DFT results

- intermediate of the gas-phase ligand exchange Co(Me-amd)2 + Zn(C2H5)2 → Co(Me-amd)(C2H5) + Zn(Me-amd)(C2H5), quartet, with both the old and the new bonds; Me-amd: N,N'-dimethylacetamidinate: ωB97X-D3(BJ) Co-N internuclear distance for the bond broken in going from reactants to products 1.95 Å, MBO of the Co–N bond that breaks in the reaction 0.63, Zn-C internuclear distance for the bond broken in going from reactants to products 2.29 Å, MBO of the Zn–C bond that breaks in the reaction 0.40, distance between the Co and C atoms that become bonded in the reaction 2.12 Å, Mayer bond order of the Co–C bond formed in the reaction 0.62
- gas-phase ligand exchange Co(Me-amd)2 + SiH2Cl2 → Co(Me-amd)Cl + SiH2ClN(C(CH3)(NCH3))(CH3), Me-amd: N,N'-dimethylacetamidinate: ωB97X-D3(BJ) distance between the Co and N atoms of the reacting bond in the first reactant 2.03 Å, Mayer's bond order for the reacting cobalt-nitrogen bond in the first-listed reactant 1.08, Co Hirshfeld charge (first reactant) 0.37 e, r(Si-Cl) for the reacting bond of reactant 2 2.04 Å, Mayer bond order of the reacting Si-Cl bond in the second reactant 1.18, Si Hirshfeld charge (reactant 2) 0.35 e
- transition state of the gas-phase silylation Co(Me-amd)2 + Si2H6 → Co(Me-amd)(SiH3) + SiH3N(C(CH3)(NCH3))(CH3), quartet path; Me-amd: N,N'-dimethylacetamidinate: ωB97X-D3(BJ) breaking Co–N bond length 2.05 Å, Mayer bond order of the scissile cobalt–nitrogen bond 0.51, r_Si–Si (bond being broken) 2.40 Å, Mayer BO (Si-Si, breaking) 0.85, bond-forming Co···Si distance 3.06 Å, Mayer's bond order for the nascent cobalt-silicon bond 0.13